DFT results

Cu(100) (clean surface), B atom (bonded to 3 Cl, and to 2 Cu of the surface) of intact adsorbed BCl3, at a coverage of 0.99/nm² by r2SCAN+rVV10 => minimum B–Cl bond length 1.85 Å, maximum B–Cl bond length 1.92 Å, bond length between adsorbate B and surface Cu 2.17 Å, Δz above the uppermost heavy atom of the adsorbate-free surface 1.8 Å